Computed values

Formula	Symmetry	Case	Functional	Conduction band minimum below the vacuum level [eV]
(130) orthorhombic CaReO₄Cl·2H₂O surface	#63	terminated by O (out of ReO₄) over ClH₂, ReO₃ (out of ReO₄) and Ca, from the bulk band edges	HSE	4.04